DFT results

Cu3PS4 (copper thiophosphate) (P-43m)
functional: GGA-PBEsol
ν (Hill average): 0.339
longitudinal sound speed in the polycrystalline material: 5.669 km s⁻¹
shear sound speed (polycrystalline): 2.800 km s⁻¹
elastic Debye temperature θD: 365.5 K

ScTaAl4 (F-43m)
functional: vdW-DF-cx
ν (Hill average): 0.187
longitudinal sound speed in the polycrystalline material: 6.699 km s⁻¹
shear sound speed (polycrystalline): 4.158 km s⁻¹
elastic Debye temperature θD: 535.8 K

CaMoSe4 (I41/a)
functional: GGA-PBEsol
ν (Hill average): 0.401
longitudinal sound speed in the polycrystalline material: 3.190 km s⁻¹
shear sound speed (polycrystalline): 1.297 km s⁻¹
elastic Debye temperature θD: 146.6 K

La3EuPo4 (Pm-3m)
functional: GGA-PBEsol
ν (Hill average): 0.308
longitudinal sound speed in the polycrystalline material: 3.092 km s⁻¹
shear sound speed (polycrystalline): 1.630 km s⁻¹
elastic Debye temperature θD: 165.8 K

LaYRhNi (Amm2)
functional: GGA-PBEsol
ν (Hill average): 0.383
longitudinal sound speed in the polycrystalline material: 3.779 km s⁻¹
shear sound speed (polycrystalline): 1.645 km s⁻¹
elastic Debye temperature θD: 200.5 K

V2MoRu (Fm-3m)
functional: GGA-PBEsol
ν (Hill average): 0.294
longitudinal sound speed in the polycrystalline material: 6.880 km s⁻¹
shear sound speed (polycrystalline): 3.718 km s⁻¹
elastic Debye temperature θD: 518.7 K

Ni6In2N (Fm-3m)
functional: r²SCAN
ν (Hill average): 0.356
longitudinal sound speed in the polycrystalline material: 5.224 km s⁻¹
shear sound speed (polycrystalline): 2.470 km s⁻¹
elastic Debye temperature θD: 362.4 K

MgZr3C (Pm-3m)
functional: DFT-LDA
ν (Hill average): 0.230
longitudinal sound speed in the polycrystalline material: 6.693 km s⁻¹
shear sound speed (polycrystalline): 3.962 km s⁻¹
elastic Debye temperature θD: 493.7 K

WRh2Cu (Pmmm)
functional: GGA-PBEsol
ν (Hill average): 0.304
longitudinal sound speed in the polycrystalline material: 5.633 km s⁻¹
shear sound speed (polycrystalline): 2.988 km s⁻¹
elastic Debye temperature θD: 417.3 K

cubic perovskite barium metasilicate
functional: DFT-LDA
ν (Hill average): 0.224
longitudinal sound speed in the polycrystalline material: 7.825 km s⁻¹
shear sound speed (polycrystalline): 4.668 km s⁻¹
elastic Debye temperature θD: 702.8 K

Ti3Cu (Pm-3n)
functional: DFT-LDA
ν (Hill average): 0.320
longitudinal sound speed in the polycrystalline material: 6.136 km s⁻¹
shear sound speed (polycrystalline): 3.155 km s⁻¹
elastic Debye temperature θD: 432.3 K

PtAuCuZn (Pmmm)
functional: GGA-PBEsol
ν (Hill average): 0.337
longitudinal sound speed in the polycrystalline material: 4.282 km s⁻¹
shear sound speed (polycrystalline): 2.125 km s⁻¹
elastic Debye temperature θD: 294.1 K

SrCaZnGa (F-43m)
functional: HSEsol
ν (Hill average): 0.232
longitudinal sound speed in the polycrystalline material: 3.987 km s⁻¹
shear sound speed (polycrystalline): 2.355 km s⁻¹
elastic Debye temperature θD: 261.0 K

Y2ZnSi (Amm2)
functional: GGA-PBEsol
ν (Hill average): 0.234
longitudinal sound speed in the polycrystalline material: 5.355 km s⁻¹
shear sound speed (polycrystalline): 3.155 km s⁻¹
elastic Debye temperature θD: 370.6 K

AgCuZn2 (Pmm2)
functional: GGA-PBEsol
ν (Hill average): 0.386
longitudinal sound speed in the polycrystalline material: 4.258 km s⁻¹
shear sound speed (polycrystalline): 1.834 km s⁻¹
elastic Debye temperature θD: 257.0 K

MnFeIrSn (Pmmm)
functional: GGA-PBEsol
ν (Hill average): 0.309
longitudinal sound speed in the polycrystalline material: 4.724 km s⁻¹
shear sound speed (polycrystalline): 2.485 km s⁻¹
elastic Debye temperature θD: 340.0 K

Fr2KYBr6 (Fm-3m)
functional: GGA-PBEsol
ν (Hill average): 0.356

Sc3AlO (Pm-3m)
functional: DFT-LDA
ν (Hill average): 0.235
longitudinal sound speed in the polycrystalline material: 7.687 km s⁻¹
shear sound speed (polycrystalline): 4.525 km s⁻¹
elastic Debye temperature θD: 595.3 K

IrO2 (iridium oxide) (Pa-3)
functional: GGA-PBEsol
ν (Hill average): 0.300
longitudinal sound speed in the polycrystalline material: 6.433 km s⁻¹
shear sound speed (polycrystalline): 3.440 km s⁻¹
elastic Debye temperature θD: 537.0 K

HfAg3S4 (P-43m)
functional: vdW-DF2
ν (Hill average): 0.353
longitudinal sound speed in the polycrystalline material: 2.628 km s⁻¹
shear sound speed (polycrystalline): 1.254 km s⁻¹
elastic Debye temperature θD: 131.9 K

Ti4C3N (Pm-3m)
functional: HSE
ν (Hill average): 0.192
longitudinal sound speed in the polycrystalline material: 10.70 km s⁻¹
shear sound speed (polycrystalline): 6.609 km s⁻¹
elastic Debye temperature θD: 1015 K

InYAuAg (F-43m)
functional: GGA-PBEsol
ν (Hill average): 0.371
longitudinal sound speed in the polycrystalline material: 3.617 km s⁻¹
shear sound speed (polycrystalline): 1.639 km s⁻¹
elastic Debye temperature θD: 201.7 K

PtZn3 (Pmm2)
functional: GGA-PBEsol
ν (Hill average): 0.344
longitudinal sound speed in the polycrystalline material: 4.317 km s⁻¹
shear sound speed (polycrystalline): 2.108 km s⁻¹
elastic Debye temperature θD: 293.2 K

Ti2CuAl (Amm2)
functional: GGA-PBEsol
ν (Hill average): 0.307
longitudinal sound speed in the polycrystalline material: 6.284 km s⁻¹
shear sound speed (polycrystalline): 3.318 km s⁻¹
elastic Debye temperature θD: 445.9 K